Simulation summary

r²SCAN predicts that Au6InBi5 in R32 (remark: doubtful) has an energy of mixing from AuBi and AuIn in the P63/mmc structure of 7.263 meV/atom.